Computed values

Task: estimate the DFT (r2SCAN) result for the Σ29 (423)[11-2] symmetric tilt grain boundary in fcc Rh.
Answer: smallest distance between two Rh atoms 2.46 Å

Task: estimate the PW6B95-D3(BJ) on a saddle from the learned potential OrbMol-v2 result for Al(CH₃)₂Cl + SiF₂ → Al(SiF₂CH₃)(CH₃)Cl (insertion, gas phase) (remark: not checked against measurements; DFT didn't confirm this saddle).
Answer: singlet transition-state energy without ZPE relative to the free reactants -32.5 kJ mol⁻¹

Q: What does LAK on r2SCAN geometries give for an H atom (of a hydroxyl; nearest O at 0.982 and 1.74 Å; its O has Ga at 2.09 Å (which has 5 O), In at 2.32 Å (5 O), In at 2.49 Å (6 O)) at interstitial H (charge -1; as a hydroxyl; nearest metals Ga at 2.6 Å, Ga at 2.7 Å, Zn at 2.8 Å, In at 2.9 Å and In at 3.0 Å) in a-InGaZnO₄ (low density, 5.53 g/cc) (remark: such values missed their lab check, which had only other elements; a learned potential made the glass; metals trap two of the electrons, and in HSE06 such forms are almost never as stable as charge +1; includes a lasting rearrangement of the glass)?
A: The NQCC C_Q for ²H is 0.237 MHz and the EFG asymmetry parameter η is 0.02.

Task: estimate the HSE06 on r2SCAN geometries result for a Ga atom (bonded to 4 O at 1.82 to 1.92 Å) in amorphous In-Ga-Zn oxide (In:Ga:Zn = 1:3:6) (defect-free, quenched sample 1) (remark: such values missed their lab check; a learned potential made the glass).
Answer: quadrupole interaction constant C_Q of the ⁷¹Ga nucleus 27.7 MHz

Task: estimate the r2SCAN on HSE06 geometries result for La on Hf's site next to a vacancy of O in monoclinic HfO2 [P21/c] (charge 0, spin 1/2, on the O site with 3 Hf at a mean 2.08 Å, about C1 symmetry, nucleus: Hf with 7 O at 2.03 to 2.26 Å, 3.52 Å from the atom with the most spin) (remark: hardly checked against measurements for such a metal; the orbital term is left out, and may be large; the isotropic part lacks core polarization).
Answer: isotropic hyperfine coupling constant of ¹⁷⁷Hf 14.0 MHz and b(¹⁷⁷Hf) in A∥ = a + 2b 0.64 MHz

Q: What does hybrid DFT (HSE06) give for a Cl interstitial defect in B4 zinc oxide (μi = μi(pure element) for every species) (remark: a lower state may be missing; not checked against measurements)?
A: The formation energy with the Fermi level at midgap is 3.19 eV, the favored charge state for the Fermi level at the gap center is 1 e, the defect formation energy of the +1 charge state for EF at the valence band edge is 1.92 eV and the defect formation energy of the -1 charge state for EF at the valence band edge is 5.94 eV.

Task: estimate the HSE06 on r2SCAN geometries result for an H atom (neighbours Ga at 1.55 Å (which has 4 O); nearest O at 2.53 and 2.54 Å; H at 2.02 Å) at an O vacancy holding two H (charge 0; as two H on metals; the missing O was bonded to 1 In and 2 Ga; nearest metals Ga at 1.9 Å, Ga at 2.0 Å, In at 2.3 Å, In at 3.2 Å and Ga at 3.2 Å) in amorphous In-Ga-O with In:Ga = 3:1 (remark: such values missed their lab check, which had only other elements; a learned potential made the glass).
Answer: NQCC C_Q for ²H 0.077 MHz and EFG asymmetry parameter η 0.08

Task: estimate the LAK on r2SCAN geometries result for an O atom (bonded to 4 In; 2.91 Å from the defect) at an O vacancy holding one H (charge +1; as H on metal; the missing O was bonded to 3 In; nearest metals In at 2.1 Å, In at 2.1 Å, In at 2.1 Å, Ga at 3.5 Å and In at 3.8 Å) in amorphous In-Ga-Zn oxide (In:Ga:Zn = 3:1:1) (remark: such values missed their lab check; a learned potential made the glass).
Answer: ¹⁷O quadrupole coupling C_Q (eQV_zz/h) -1.41 MHz

Task: estimate the PBE0-D3(BJ) result for gaseous Ru(cymene)(tmm) (cymene: p-cymene, tmm: trimethylenemethane).
Answer: r_min(Ru–C) from the Ru center to the ligand 2.028 Å, length of the longest bond between the Ru center and a ligand C atom 2.224 Å, IAO charge on the central Ru 0.64 e and Bader charge of the central Ru atom 0.66 e

Q: What does r2SCAN+rVV10//rev-vdW-DF2 give for the reaction cyclo[CCCH(O)CHCHCH]* → CCHCHCHCH(C)O* on Ru(10-15) (remark: the same calculation in rev-vdW-DF2 missed its lab check)?
A: The transition-state energy relative to the adsorbed reactant is 0.68 eV.

Q: What does ωB97X-D3(BJ) give for gaseous CHF=CF⁺ (singlet, cation of: 1,2-difluorovinyl radical) (remark: a ground state's spin is unsure)?
A: The zero-point vibrational energy (ZPVE) is 0.660 eV, the lowest normal-mode frequency (harmonic) is 195 cm^-1 and the highest vibrational frequency in the harmonic approximation is 3090 cm^-1.

Q: What does transition-state theory on HSE06-D3(BJ)//r2SCAN+rVV10 give for the etch step (*Si)SiH2F + H2O(g) → *SiH + SiH2F(OH)(g) (H2O breaking the last Si-Si back bond) on slab of Si(111) whose top-layer atoms are each capped with one H (computational cell spanning 1.15 nm² in the surface plane) (remark: r2SCAN+rVV10 missed its lab check on barriers)?
A: The common logarithm of the rate in s⁻¹ per empty site for crossing the barrier from the gas at 1 Torr and 25 °C is -14.7, the common logarithm of the rate in s⁻¹ per empty site for crossing the barrier from the gas at 1 Torr and 250 °C is -7.5, the common logarithm of the rate in s⁻¹ per empty site for crossing the barrier from the gas at 1 Torr and 600 °C is -3.6, the log10 of the rate constant in s⁻¹ for passage from the adsorbed state through the TS at 25 °C is -8.1 and the log10 of the rate constant in s⁻¹ for passage from the adsorbed state through the TS at 250 °C is 0.0.